{"compound": "In5C3N", "space_group": "P6_3mc", "method": "DFT-PBEsol", "heat of formation [eV per atom]": 0.8}
{"compound": "Ti2RhNi8", "space_group": "C2/m", "method": "DFT-r2SCAN", "atomic volume [Å³ per atom]": 12}
{"compound": "Sc2FeGaC", "space_group": "P4/mmm", "method": "vdW-DF2", "density of electronic states g(E) within roughly 0.2 eV on either side of the Fermi level [states/eV per atom]": 0.705}
{"compound": "SrLaCd2Si2", "space_group": "Pmma", "method": "SevenNet-l3i5 (machine-learned potential)", "lowest q = 0 optical phonon frequency ν_opt (minus sign if imaginary) [cm^-1]": -26.52}